Simulation summary

Formula	Space group	Case	Theory	Result
CaCo$_6$As$_4$ (calcium cobalt arsenide)	P-6m2	Ni$_\text{Co}$ defect (11-fold site), 1 in 18	r2SCAN+rVV10	substitution energy E$_{sub}$ -0.26 eV
wolframite-type MgMoO4	P2/c	(001) surface, 4.9 Å film	HISS	E$_{vac}$ − E$_{CBM}$ 3.39 eV
intermetallic Hf$_2$WGa$_3$	R-3m	-	N12	density of states within about 0.4 eV of the Fermi energy 0.539 states/eV per atom
Mg3Ir2RhIn3	P-62m	-	DFT (PBEsol)	softest optical mode frequency at q = 0 (negative if unstable) 61.89 cm⁻¹
intermetallic Y$_3$RhPd$_2$Sn$_3$	P-62m	-	r2SCAN meta-GGA	calculated energy band gap 0.00 eV
intermetallic SrCa$_2$Ir	Cmcm	Sr$_\text{Ca}^{0}$ defect, 24-atom cell	r2SCAN meta-GGA	density of states within about 0.4 eV of the Fermi energy 0.504 states/eV per atom
Ca$_4$IrO$_6$ (calcium iridium oxide)	R-3c	Mn$_\text{Ir}$ defect, 1 in 4	r2SCAN+rVV10	net spin magnetic moment per cell 6 μB; maximum atom-resolved spin moment 2.613 μB
ZnGa2Po4	I-42m	-	HSE06 hybrid DFT	calculated energy band gap 0.27 eV
(110) intermetallic CaAgGa$_4$ surface	C2/m	10.2 Å film	PET-OMAD-S (machine-learned potential)	surface energy σ 0.72 J/m2
YGe (yttrium germanide)	Pnma	(100) slab, 7.9 Å film	DFT (PBEsol)	density of states within about 0.2 eV of the Fermi energy 0.734 states/eV per atom
intermetallic ZrHg	P4/mmm	-	mBEEF	density of states within about 0.4 eV of the Fermi energy 0.902 states/eV per atom
(11-20) intermetallic Au$_3$Ag surface	P-6m2	8.6 Å film	DFT (PBEsol)	surface energy σ 1.17 J/m2